First-principles data

r²SCAN+rVV10//rev-vdW-DF2 run on hydrogen adatom on fluorine-precovered ruthenium (0001) (11.8 × 10¹⁴ F atoms/cm²), lateral cell area: 1.02 nm² (remark: the same calculation in rev-vdW-DF2 missed its lab check on clean surfaces) finished: formation energy (against H2(g)) = 0.13 eV, change in adsorption energy from the clean surface (positive if weaker) = 0.86 eV
r²SCAN+rVV10//rev-vdW-DF2 run on atomic oxygen adsorbed on molybdenum (110) with oxygen preadsorbed at 4.6 atoms/nm², lateral cell area: 1.75 nm² (remark: the same calculation in rev-vdW-DF2 missed its lab check on clean surfaces) finished: formation energy (against H2O(g) and H2(g)) = -1.77 eV